Calculated properties

a bilayer of α-In2Se3-type Al2Se3 (fourfold side down) on α-In2Se3-type Al2Se3 (fourfold side up) in AcBbA CbBaC stacking (sites lettered from the bottom, anions in capitals) was studied in HSE06-D3(BJ) on r2SCAN+rVV10 geometries (remark: not checked against measurements; sensitive to the layer spacing, which this method didn't relax), where its energy relative to AcBbA BaAcB stacking equals -2.94 meV per unit cell.